{"compound": "MgZnO2", "space_group": "Pmc21", "system": "Li on Zn's site", "method": "HSE06", "remark": "further charges may be stable", "emission width at 300 K (electron capture at charge 0) [eV]": 0.66}
{"compound": "copper indium aluminum sulfide (Cu2InAlS4)", "space_group": "I-4, tetragonal", "system": "cobalt-for-copper substitution, Wyckoff position 2a (0, 0, 0)", "method": "r2SCAN with HSE06 band edges", "remark": "further charges may be stable", "emission width at 300 K (hole capture at charge 0) [eV]": 0.25}
{"compound": "AlSnSbO6", "space_group": "P-31c, trigonal", "system": "gallium-for-tin substitution", "method": "r2SCAN with HSE06 band edges", "remark": "further charges may be stable", "emission width at 300 K (electron capture at charge 0) [eV]": 0.69}
{"compound": "MgGeTeO6", "space_group": "P-31c, trigonal", "system": "aluminum-for-germanium substitution", "method": "r2SCAN with HSE06 band edges", "remark": "further charges may be stable", "emission width at 300 K (electron capture at charge 0) [eV]": 0.74}